Calculated properties

We ran RPBE ΔSCF on r²SCAN+rVV10 geometries on a surface W atom (bonded to 10 W, and to N and Ta of the adsorbate; 0.2 Å above the adsorbate-free surface's top heavy atom; one of 2 alike) beside intact adsorbed Ta(NMe2)5 on bare W(110) (coverage 0.88 per nm²) (remark: its lab check passed, but had no case like this; partly dissociated, with a bond stretched by over 18%; at best metastable, as a reacted form is lower) and found that its E_B(W 4f7/2) (E_F = 0, calibrated to one experimental line) is 31.28 eV and its W 4f7/2 chemical shift referenced to the substrate's own W 4f7/2 line is -0.11 eV.